crystal & symmetry & system & method & remark & result \\
\hline
Br₆K₃La(112̄0) & R3̄, #148 & t_film = 16.5 Å & HSE06 & - & theoretical band gap 4.86 eV \\
HfTi3Bi2P2 & P3m1 & (11-20) surface, 3.7 Å film & MACE-MPA-0 (machine-learned potential) & - & surface energy σ 1.02 J/m^2 \\
Cd₂GaLiSe₄ & I4̄2m, #121 & - & PBEsol & - & average high-frequency dielectric constant 6.678; polarization-averaged long-wavelength refractive index 2.584 \\
Co₅MnNi₄ & Pmmm, #47 & - & SevenNet-0 (machine-learned potential) & - & Debye temperature from elastic constants 378.0 K \\
Cs₆F₂O₈STe & F4̄3m, #216 & - & r2SCAN & - & me* 0.88 mₑ \\
ScIr2In & P4/mmm & neutral Ir vacancy, 32-atom cell, from the pure elements & AM05 & doubtful: it includes the strain energy of another functional's geometry & formation energy 1.38 eV \\
Ta2NbWC3 & R3m & (11-20) surface, 4.6 Å film & HSE06 & - & DOS near EF (about ±0.2 eV) 0.317 states/eV per atom \\
Ba₃NiO₄ & R3̄c, #167 & Ge_Ni, 1 out of 4 & HLE16 & - & net spin magnetisation per cell 6 μB; largest local magnetic moment (spin contribution) 1.244 μB \\
CdSbTl & - & slab cut parallel to the (010) plane, ca. 10 Å thick, outermost thallium exchanged for sodium & HSE06 & - & electron affinity 3.33 eV \\
Cs₂PbSn₂Te₄(010) & C2/m, #12 & t_film = 8.8 Å & r2SCAN+rVV10 & - & surface energy σ 0.36 J/m^2 \\
LiAgCl2 & I-42d & neutral Cl vacancy, 32-atom cell, from the pure elements & r2SCAN+D3(BJ) & - & formation energy 3.67 eV \\
ordered Sn₀.₅Ge₀.₅SSe & Cm, #8 & atomically thin sheet, 4L & HSE06+D3 & - & theoretical Eg^dir 0.583 eV \\
AlCoTi & I4mm, #107 & V_Al⁰, 27-atom supercell, elemental reference states & PET-OMat-S (machine-learned potential) & - & formation energy 2.73 eV \\
Cu₅O₈Zn & F4̄3m, #216 & - & r2SCAN & - & lattice parameter a 8.243 Å \\
CeSi₂(110) & I4₁/amd, #141 & t_film = 5.7 Å & PBEsol & - & surface energy σ 1.19 J/m^2 \\
Pb2GeBr6 & P-31m & - & GLLB-SC & - & directionally averaged hole effective mass (harmonic mean) 1.091 mₑ \\
BaCu₂P₂ & P4/nmm, #129 & V_Ba⁰, 30-atom supercell, elemental reference states & PBEsol & - & formation energy 3.97 eV \\
AlGaTi(001) & I4₁/amd, #141 & t_film = 12.0 Å & PET-OMat-S (machine-learned potential) & - & surface energy σ 1.57 J/m^2 \\
ordered AlP₀.₇₅As₀.₂₅ & Amm2, #38 & V_P⁰ (site 2 of 4), supercell size: 32 atoms & HSE06 & doubtful: the cells may be in different spin or electronic states, so their differences needn't come from the stated change & theoretical max. energy gap near EF 1.253 eV; net spin magnetisation per cell 0.000 μB; largest local magnetic moment (spin contribution) 0.000 μB \\
Ga₃Nb₅(101) & I4/mcm, #140 & t_film = 6.8 Å & r2SCAN & - & surface energy σ 2.26 J/m^2 \\
Cs₃FH₂(100) & I4/mmm, #139 & t_film = 6.5 Å & HLE17 & - & ionization potential 3.80 eV \\
Ag₆Au₅Ga(001) & Immm, #71 & t_film = 11.9 Å & HISS & doubtful: it includes the strain energy of another functional's geometry & surface energy σ 0.94 J/m^2 \\
MoB & - & (100) film, about 8 Å thick, with Fe for the outermost Mo & HSE06 & - & theoretical band gap 0.00 eV \\
Ni₂Pt(001) & I4₁/amd, #141 & t_film = 16.5 Å & PBEsol+DMFT & - & maximum dynamically screened moment of a d shell in the paramagnetic state 0.622 μB; max. d-shell μ_inst 1.070 μB; mass enhancement m*/m 2.101 \\
ordered Cd₀.₅Hg₀.₅S₀.₂₅Se₀.₇₅ & Pm, #6 & Te_S, 1 out of 4 & HSE06 & - & theoretical max. energy gap near EF 0.619 eV; theoretical occupied-unoccupied gap 0.619 eV \\
CuNb₄Si & P4/mcc, #124 & Ag_Cu, 1 out of 8 & r2SCAN+rVV10 & - & DOS near EF (about ±0.4 eV) 0.819 states/eV per atom \\
HfS₄Sn & C2/m, #12 & V_Hf⁰, supercell size: 36 atoms & DD-r2SCANH+SOC & - & theoretical max. energy gap near EF 1.322 eV; theoretical occupied-unoccupied gap 1.322 eV \\
GeSiSrZn₂(100) & I4mm, #107 & t_film = 6.5 Å & r2SCAN+SOC & doubtful: it includes the strain energy of another functional's geometry & surface energy σ 0.94 J/m^2 \\
L12 InPt₃ & - & Ca_In, 1 out of 8 & r2SCAN & - & lattice parameter a 4.026 Å; average bond length at the dopant site (12 nearest neighbors) 2.876 Å; change in average atomic volume 0.466 % \\
BaBi₃Ti(101̄0) & P6₃/mmc, #194 & t_film = 19.5 Å & r2SCAN+rVV10 & - & surface energy σ 0.42 J/m^2 \\
PbRh₆Sn & Cmmm, #65 & - & LDA & - & theoretical band gap 0.00 eV \\
BaGeIr & P4/nmm, #129 & - & PBEsol & - & formation energy -0.60 eV atom⁻¹ \\